transition-state theory on rev-vdW-DF2//r2SCAN+rVV10 predicts that the reaction N-H* + Hf(MeCp)2Me(OMe) → N-Hf(MeCp)2(OMe)* + CH4 (Hf(MeCp)2Me(OMe) = methoxo(methyl)bis(methylcyclopentadienyl)hafnium) at a full inhibitor layer of acetic acid (bound by AcOH + NH2* → C2H3O2* + NH3; 4.3 per nm²), less one molecule per cell, on a-Si3N4 with 4.3 NH2/nm² and 4.3 NH/nm² (1.16 nm² slab cell, gas phase at 10 Pa) (remark: not checked against measurements; a spectator ligand has slipped on or left its metal; its edge-sharing tetrahedra may be unusually reactive; one patch of a glass that a learned potential made; the slab has a lower form; with estimated vibrations) has a base-10 logarithm of the per-site net rate in s⁻¹ at 150 °C, assuming no competing reactions of -19.7, a base-10 logarithm of the per-site net rate in s⁻¹ at 250 °C, assuming no competing reactions of -16.8 and a base-10 logarithm of the per-site net rate in s⁻¹ at 350 °C, assuming no competing reactions of -14.9.

HSE06 gives a single H atom trapped in an O vacancy in amorphous InGaZnO4, cooled at 270 K/ps (mean over 3 sites with 2 In + 1 Ga + 1 Zn around the site) (remark: a learned potential made the glass; not checked against measurements) a reaction energy per H for filling the vacancy from H2 gas (negative = favorable), charge state 0 when empty and +1 when filled, Fermi level at the CBM of -0.32 eV and a reaction energy per H for filling the vacancy from H2 gas (negative = favorable), charge state +2 when empty and +1 when filled, Fermi level at the CBM of -0.40 eV.

HSE06 predicts that a dangling bond of Si3≡Si• type near the Si(001)/Si2N2O interface (1.0 Å into the Si from interface 2, total charge 0, reaction: Si-H + HF → Si-F + H2) (remark: one path at one site in one model; the bonds that change differ from those named; not checked against measurements) has a ΔE‡ (forward) of 1.62 eV, a barrier height for the reverse reaction of 2.10 eV and an E_FS − E_IS of -0.48 eV.

HSE06-D3(BJ)//r2SCAN+rVV10 predicts that the etch step (*O)2Si(OH)2 + HBr(g) → (*O)2SiBr(OH) + H2O(g) (HBr replacing OH) on α-quartz SiO2(0001) with 9.7 geminal silanols per nm² (1.44 nm² cell) (remark: not checked against measurements) has a pre-reaction adsorption energy, negative for a bound state of -0.27 eV, a reaction energy from the separated reactants to the separated products of 0.45 eV, an energy of the adsorbed product state with respect to the separated reactants of 0.25 eV and a desorption energy (E_des) of the gas-phase product of 0.20 eV.

r2SCAN+rVV10 predicts that the reaction [C4H9O3P]H* + RuO4 → [C4H9O3P]RuO3(OH)* at a full inhibitor layer of butylphosphonic acid (bound by BuPO3H2 → PC4H10O3* + ½ H2; 5.4 per nm²), less one molecule per cell, on Cu(111) (clean surface) (supercell area of 1.48 nm²) (remark: its electronic state is in doubt; the reference layer relaxed to a lower form) has a net Bader charge of the reacting H atom at the TS of 0.56 e and a net Bader charge of the reacting Ru atom at the TS of 1.91 e.

B2GP-PLYP-D3(BJ)//ωB97X-D3(BJ) gives the gas-phase dissociative electron attachment e⁻ + GeCpCl3 → GeCl3⁻ + Cp (remark: not checked against measurements) an E_th (thermochemical, 0 K) of -1.11 eV.

PBEsol ΔSCF on r2SCAN+rVV10 geometries gives an N atom (in C2H7N, which has no bond to the surface; bonded to H and 2 C; donating an H bond to O) of reacted Zr(NMe2)4 (split into C6H18N3Zr (on Hf and O) and C2H7N (with H from the slab, with no bond to the surface)) on OH-terminated m-HfO2(-111) (terminal OH: 2.3 nm⁻², bridging OH: 2.3 nm⁻²) (coverage 0.76 × 10¹⁴ cm⁻²) (remark: not checked against measurements; other products may be lower) a binding-energy shift of the N 1s photoelectron peak relative to the N site bonded to 2 C and Zr in the gas-phase TDMAZ precursor of 0.83 eV.

r2SCAN with HSE06 band edges gives Bi_Si in tetragonal ordered Ge0.25Si0.75 (P-4m2, no. 115) (ordered alloy, Wyckoff 2g, site coordination 2 Si + 2 Ge, d_avg = 2.38 Å, optimal growth for incorporation on this site, Δμ(Bi) = 0 eV and Δμ(Si) = 0 eV vs. the pure elements) (remark: not checked against measurements) a formation energy E_f of the defect with charge +1 for a Fermi level at the top of the valence band of 0.82 eV and a ΔH_f (E_F = E_VBM + E_g/2) of 1.28 eV.

r2SCAN+rVV10 gives a surface Si atom (bonded to H and Si, and to 2 F of the adsorbate; 0.8 Å above the adsorbate-free surface's top heavy atom) beside reacted ClF3 (split into Cl (on Si) and 3 × F (on Si)) on Si(100)-(2×1), with one H on each dimer atom (coverage 0.85 per nm²) (remark: other products may be lower) a Si–H bond length of 1.49 Å, a d_Si-Si of 2.33 Å, a minimum Si–F bond distance to the adsorbed species of 1.58 Å and a longest Si–F bond length to the adsorbate of 1.60 Å.

RPBE gives a near-interface Si dangling bond with two C and one N back-bonds at nitrided SiO2 on 4H-SiC(11-20) (0.6 Å into the 4H-SiC from interface 1, total charge 0, reaction: Si-H + HCl → Si-Cl + H2) (remark: one path at one site in one model; not checked against measurements) a ΔE‡ (forward) of 0.54 eV, a barrier height for the reverse reaction of 1.60 eV and an E_FS − E_IS of -1.06 eV.

CCSD(T)//ωB97X-D3(BJ) gives the H-loss channel forming WCl2⁻ in DEA to gaseous WHCl2 (remark: not checked against measurements; a ground state's spin is unsure) an E_th (thermochemical, 0 K) of 0.88 eV.

HSE06 predicts that Ni adatom on freestanding monolayer 1T-PtS2 has a most stable charge state for E_F at midgap of 1 e, a maximum stable defect charge q_max of 1 e and a most negative stable charge state of -1 e.

ωB97M-V//ωB97X-D3(BJ) gives gas-phase ligand exchange between TaBr5 and SiCl4 to form TaBr4Cl and SiBrCl3 a κ_Eck at 100 °C for the highest-lying TS of 1, a κ_Eck at 200 °C for the highest-lying TS of 1, a κ_Eck at 300 °C for the highest-lying TS of 1 and a κ_Eck at 400 °C for the highest-lying TS of 1.

RPBE predicts that CF on Ru(0001) precovered with 0.25 ML O in hcp sites, (2×2) cell (not dissociated, surface concentration 0.99E14 cm-2) (remark: not checked against measurements; at best metastable, as a reacted form is lower in r2SCAN+rVV10) has an adsorption energy, negative when adsorption is favourable of -4.32 eV.

ωB97M-V/SMD//B3LYP-D4 with no outer waters predicts that the reaction [Au(H2O)2]⁺ + C2H2N3⁻ ⇌ [Au(C2H3N3)(OH)] + H2O in water (ligand, in any protonation state: 1,2,4-triazole) (remark: this method missed its lab check; the method's mean absolute error on like measurements is 8.1 log units) has a log10 of the association constant at 25 °C of 19.9 and a standard Gibbs energy of reaction (Δ_rG°) at 25 °C of -113.4 kJ/mol.

r²SCAN gives a Ga atom (bonded to 4 O; 2.81 Å from the defect) at an O vacancy holding two H (charge 0; as two H on metals; the missing O was bonded to 3 In and 1 Ga; nearest metals In at 2.2 Å, In at 2.2 Å, In at 2.2 Å, Ga at 2.3 Å and In at 3.1 Å) in amorphous In-Ga-Zn-O (In:Ga:Zn = 4:1:1) (remark: not checked against measurements; a learned potential made the glass; with the core hole its sign may differ) an initial-state Ga 1s core-level shift (CLS) from the mean Ga binding energy in the defect-free film of -0.25 eV and a defect-induced initial-state shift in the Ga 1s binding energy of the same atom of -0.08 eV.

harmonic transition-state theory on r2SCAN+rVV10//rev-vdW-DF2 gives the reaction RuCl2(CO)3* + Si* → RuCl(CO)3* + SiCl* on Ru/Si-terminated CsCl-type RuSi(110) (remark: the same calculation in rev-vdW-DF2 missed its lab check on barriers) a log10 of the site-normalized forward rate constant in s⁻¹ at unit coverages, 200 °C of 7.8, a log10 of the site-normalized forward rate constant in s⁻¹ at unit coverages, 300 °C of 8.7, a log10 of the site-normalized forward rate constant in s⁻¹ at unit coverages, 400 °C of 9.3 and a log10 k_b (s⁻¹ per site, unit coverages) at 300 °C of -0.2.

r²SCAN predicts that an O atom (bonded to 2 In and 2 Ga; to 3 In and 1 Ga without the defect; 3.23 Å from the defect) at interstitial H (charge -1; as a hydroxyl; nearest metals Ga at 2.4 Å, Zn at 2.6 Å, Ga at 2.6 Å, Ga at 2.6 Å and In at 2.9 Å) in amorphous In-Ga-Zn oxide (In:Ga:Zn = 2:1:1) (remark: not checked against measurements; a learned potential made the glass; the structure isn't a minimum in HSE06; metals trap two of the electrons, and in HSE06 such forms are almost never as stable as charge +1; includes a lasting rearrangement of the glass; without the cell's charged background, about 0.2 eV higher per unit of positive charge; with the core hole its sign may differ) has an initial-state O 1s core-level shift (CLS) from the mean O binding energy in the defect-free film of -0.07 eV and a defect-induced initial-state shift in the O 1s binding energy of the same atom of -0.25 eV.

r2SCAN with spin–orbit coupling + Boltzmann transport with a constant mean free path gives LiSr2Ge3 (Fddd) (r2SCAN structure, axes a < b < c) (remark: the same calculation in r2SCAN missed its lab check; its Fermi surface is small, so slight doping could change this greatly; so anisotropic that a polycrystal's value can lie far from the mean) a single-band carrier concentration at 295 K from the absolute value of the mean R_H of 0.293 ×10²² cm⁻³ and a Hall mobility μ_H at 295 K per nanometer of mean free path of 1.24 cm²/(V s).

ωB97M-V//r2SCAN+rVV10 predicts that SnI4 adsorbed on hydroxylated α-Al2O3(0001), with 15.3 bridging OH per nm² (coverage 0.73 per nm², intact) (remark: not checked against measurements) has an adsorption energy, negative when adsorption is favourable of -0.75 eV.

a collision-limit estimate on r2SCAN-D4//PBE0-D3(BJ) gives the gas-phase reaction AlMeCl2(py) → AlMeCl2 + pyridine (py: pyridine) (remark: not checked against measurements) a log10 of an upper bound on the high-pressure rate constant in s⁻¹ at 200 °C of 2.2, a log10 of an upper bound on the high-pressure rate constant in s⁻¹ at 300 °C of 5.0 and a log10 of an upper bound on the high-pressure rate constant in s⁻¹ at 400 °C of 7.0.

LDA gives antipolar Pbca-Hf0.5Zr0.5O2 with 6.25% of the host cations replaced by yttrium and 6.25% by tantalum (fully relaxed, single Hf14Zr14Y2Ta2O64 SQS) (remark: not checked against measurements) a ΔE vs. Pca2_1 of -16.0 meV per formula unit.

RPBE on rescaled r2SCAN geometries predicts that an unsupported (100) film with a thickness of 1.1 nm, made of cubic cobalt monosilicide (P2_13, no. 198) (thickness 20 atomic layers, each face terminated by Co and Si and cut 0.87 Å above the subsurface Co/Si layer, ordered O adatoms on the top face only, areal density 5.2 nm⁻²) (remark: another spin state competes) has a DOS at E_F per conductor atom of 0.525 states/(eV atom).

HSE06 on r2SCAN geometries gives a Ga atom (bonded to 4 O; 3.78 Å from the defect) at an O vacancy holding one H (charge +1; as H on metal; the missing O was bonded to 3 In and 1 Zn; nearest metals Zn at 1.8 Å, In at 2.2 Å, In at 2.3 Å, In at 2.5 Å and In at 3.6 Å) in amorphous In-Ga-Zn oxide (In:Ga:Zn = 5:1:3) (remark: such values missed their lab check; a learned potential made the glass) a ⁷¹Ga QCC (C_Q) of 15.6 MHz.